First-principles data

With DD-RSH-CAM, we obtain for AcCuOTe (P4/nmm, #129) a calculated smallest direct gap of 2.672 eV.